DFT results

When Hf3Ru4Al in Pmmm is calculated with r²SCAN, the lattice constant a is 3.206 Å, the lattice constant b is 4.461 Å, the lattice constant c is 8.942 Å, the density is 12.55 g/cm³, the mean distance to the nearest neighbour is 2.704 Å and the mean distance from Hf to its 8 nearest neighbours is 2.756 Å.
When Ti3Pt in Pm-3n is calculated with PBEsol, the lattice constant a is 4.982 Å. When it is measured, a = 5.034 Å (A15).
When Rb2PtC4N4 in C2/c is calculated with HSE06, the lattice constant a is 7.751 Å, the lattice constant b is 11.14 Å and the lattice constant c is 11.29 Å.
We ran r2SCAN+rVV10 on a calcium-for-titanium substitution in 1T-titanium diselenide (site fraction 1/9) and found that its lattice constant a is 3.612 Å, its lattice constant c is 5.983 Å, its mean distance from the doped site to its 6 nearest neighbours is 2.779 Å and its change in volume per atom is 2.277 %.
When 2H-tantalum diselenide is calculated with rVV10, the lattice constant a is 3.496 Å and the lattice constant c is 13.07 Å. When TaSe2 (P63/mmc) is measured, a = 3.434, c = 12.692 Å (2H).
We ran r²SCAN on Ag2ZnSiTe4 in I-42m and found that its lattice constant a is 6.085 Å and its lattice constant c is 12.95 Å.
When a cobalt-for-palladium substitution (site 2 of 2) in NaPd3Ge2 in Imma (site fraction 1/18) is calculated with r²SCAN, the lattice constant a is 7.271 Å, the lattice constant b is 9.979 Å, the lattice constant c is 5.774 Å, the mean distance from the doped site to its 4 nearest neighbours is 2.378 Å and the change in volume per atom is -1.078 %.
We ran r²SCAN on Nb3Mo4 in R-3 and found that its lattice constant a is 12.02 Å and its lattice constant c is 5.555 Å.
We ran r²SCAN on ZnInGeAs3 in Cm and found that its lattice constant a is 13.59 Å, its lattice constant b is 4.099 Å and its lattice constant c is 5.827 Å.
We ran r2SCAN+D3(BJ) on a tellurium-for-iodine substitution in SbSI (antimony sulfoiodide) in C2/m (site fraction 1/12) and found that its lattice constant a is 12.62 Å, its lattice constant b is 4.077 Å, its lattice constant c is 8.899 Å, its mean distance from the doped site to its 2 nearest neighbours is 2.932 Å and its change in volume per atom is -0.088 %.
We ran HSE06 on a chromium-for-aluminum substitution (6-fold site) in andalusite (Al2SiO5) (site fraction 1/8) and found that its lattice constant a is 7.781 Å, its lattice constant b is 7.903 Å, its lattice constant c is 5.602 Å, its mean distance from the doped site to its 6 nearest neighbours is 1.989 Å and its change in volume per atom is 0.803 %.
When Sr2LuBiO6 in C2/m is calculated with r²SCAN, the lattice constant a is 10.18 Å, the lattice constant b is 5.908 Å and the lattice constant c is 5.930 Å.
We ran r²SCAN on Pt2NiZn in I4/mmm and found that its lattice constant a is 3.927 Å, its lattice constant c is 7.089 Å, its density is 15.62 g/cm³, its mean distance to the nearest neighbour is 2.645 Å and its shortest distance between two atoms is 2.645 Å.
When Zr3Co2Au in P4/mmm is calculated with PBEsol, the lattice constant a is 3.112 Å and the lattice constant c is 10.32 Å.
When a strontium-for-barium substitution in Ba2Zn3In4Sn in P-4m2 (10% Sr-doped) is calculated with r²SCAN, the lattice constant a is 4.766 Å, the lattice constant c is 11.69 Å, the mean distance from the doped site to its 16 nearest neighbours is 3.680 Å and the change in volume per atom is -0.663 %.
We ran r²SCAN on a tungsten-for-magnesium substitution in chalcopyrite magnesium germanium arsenide (site fraction 1/10) and found that its lattice constant a is 5.904 Å, its lattice constant c is 11.30 Å, its mean distance from the doped site to its 4 nearest neighbours is 2.425 Å and its change in volume per atom is -0.164 %.
When Pb substituting for Al (14-fold site) in PtNi2Al3 in P4/mmm (1 in 12) is calculated with r²SCAN, the lattice constant a is 2.989 Å, the lattice constant c is 8.793 Å, the mean distance from the doped site to its 14 nearest neighbours is 2.789 Å and the change in volume per atom is 3.639 %.
We ran r²SCAN on NbRh in P2/m and found that its lattice constant a is 4.867 Å, its lattice constant b is 2.835 Å, its lattice constant c is 7.032 Å, its density is 10.37 g/cm³, its mean distance to the nearest neighbour is 2.743 Å and its mean distance from Rh to its 12 nearest neighbours is 2.808 Å.
When Rb4KNaAs2 in P-6m2 is calculated with HSE06, the lattice constant a is 5.694 Å, the lattice constant c is 11.04 Å, the density is 2.967 g/cm³, the mean distance to the nearest neighbour is 3.465 Å and the mean distance from Rb to its 11 nearest neighbours is 3.750 Å.
We ran PBEsol on NaPrO2 in I41/amd and found that its lattice constant a is 4.706 Å, its lattice constant c is 10.72 Å, its density is 5.480 g/cm³, its mean distance to the nearest neighbour is 2.362 Å and its shortest distance between two atoms is 2.357 Å. In the lab, NaPrO2 (I41/amd) shows a = 4.762, c = 10.961 Å (α-LiFeO2 type).
When MgZn3S4 in P3m1 is calculated with r²SCAN, the lattice constant a is 3.853 Å and the lattice constant c is 25.28 Å.
We ran r²SCAN on Au2Ag7InSn2 in P3m1 and found that its lattice constant a is 3.079 Å and its lattice constant c is 28.24 Å.
When a nickel-for-iridium substitution in TiFeIrIn in F-43m (site fraction 1/8) is calculated with PBEsol, the lattice constant a is 6.130 Å, the mean distance from the doped site to its 8 nearest neighbours is 2.611 Å and the change in volume per atom is -0.741 %.
We ran r²SCAN on In substituting for Pd in CaPdSi in P21/c (1 in 8) and found that its lattice constant a is 5.893 Å, its lattice constant b is 5.732 Å, its lattice constant c is 7.859 Å, its mean distance from the doped site to its 3 nearest neighbours is 2.657 Å and its change in volume per atom is 1.884 %.
When a selenium-for-tellurium substitution (next to 4 Cd) in MgCd5S4Te2 in P3m1 (site fraction 1/8) is calculated with r²SCAN, the lattice constant a is 4.296 Å, the lattice constant c is 20.92 Å, the mean distance from the doped site to its 4 nearest neighbours is 2.645 Å and the change in volume per atom is -0.887 %.
When a europium-for-lanthanum substitution in 3R-LaCuO2 (25% Eu-doped) is calculated with PBEsol, the lattice constant a is 3.784 Å, the lattice constant c is 16.75 Å, the mean distance from the doped site to its 6 nearest neighbours is 2.370 Å and the change in volume per atom is -2.098 %.
When a tantalum-for-tungsten substitution in Nb2WTiSi4 in Pmm2 (site fraction 1/4) is calculated with r²SCAN, the lattice constant a is 3.273 Å, the lattice constant b is 7.835 Å, the lattice constant c is 4.815 Å, the mean distance from the doped site to its 12 nearest neighbours is 2.841 Å and the change in volume per atom is 0.500 %.
When AgSn5 in Fmmm is calculated with PBEsol, the lattice constant a is 9.408 Å, the lattice constant b is 9.409 Å and the lattice constant c is 14.03 Å.
We ran PBEsol on Mn substituting for Cu (8-fold site) in CuFeSb in R3m (1 in 8) and found that its lattice constant a is 4.065 Å, its lattice constant c is 19.79 Å, its mean distance from the doped site to its 8 nearest neighbours is 2.693 Å and its change in volume per atom is -0.120 %.
We ran r²SCAN on ZnHfN2 in R-3m and found that its lattice constant a is 3.316 Å, its lattice constant c is 17.29 Å, its density is 8.227 g/cm³, its mean distance to the nearest neighbour is 1.906 Å and its shortest distance between two atoms is 1.810 Å.
We ran r²SCAN on RuIr3 in R-3m and found that its lattice constant a is 2.712 Å, its lattice constant c is 26.60 Å, its density is 19.93 g/cm³, its mean distance to the nearest neighbour is 2.690 Å and its shortest distance between two atoms is 2.683 Å.
When Hf5S2Se6Te2 in P3m1 is calculated with r2SCAN+D3(BJ), the lattice constant a is 3.762 Å and the lattice constant c is 31.41 Å.